Calculated properties

Within DFT (PBEsol), the (11-20) facet of Ce2O2S (P-3m1, No. 164) (3.9 Å thick) is found to have a work function of 2.18 eV.
A slab model of the (001) surface of Pt2Rh (with a thickness of about 12 Å) was studied in HSE06 hybrid DFT, where its work function equals 5.59 eV.
The (110) facet of B2 ZnSc (11.7 Å thick) was studied in r²SCAN+D3(BJ)-ATM, where its work function equals 3.92 eV.
Within r2SCAN meta-GGA, the (11-20) surface of RhCo2Ni (P3m1) (3.8 Å film) is found to have a work function of 4.47 eV.
Within HSE06 hybrid DFT, the (110) facet of AlAgCoTi (P4mm, No. 99) (8.0 Å thick) is found to have a work function of 4.16 eV.
The (110) facet of In2CuPd3 (P4/mmm, No. 123) (9.2 Å thick) was studied in HSE06 hybrid DFT, where its work function equals 4.58 eV.
Within DFT (PBEsol), the (010) facet of In3Rh2Ir (Cmmm, No. 65) (13.1 Å thick) is found to have a work function of 4.73 eV.
The (11-20) facet of InSc2S (R3m, No. 160) (5.3 Å thick) was studied in r2SCAN meta-GGA, where its work function equals 3.31 eV.
The (100) facet of SnIrBaGe (P4/nmm, No. 129) (4.2 Å thick) was studied in r²SCAN+D3(BJ), where its work function equals 3.96 eV.
The (100) facet of CrCoAs2 (Pmn21, No. 31) (3.5 Å thick) was studied in HSE06 hybrid DFT, where its work function equals 4.91 eV.
The (110) facet of ZnMoNb2 (P4/mmm, No. 123) (11.5 Å thick) was studied in optB86b-vdW, where its work function equals 4.83 eV.
Within r2SCAN meta-GGA, a freestanding sheet of VSb3Se8 (R-3m, No. 166) (2 layers thick) is found to have a work function of 5.61 eV.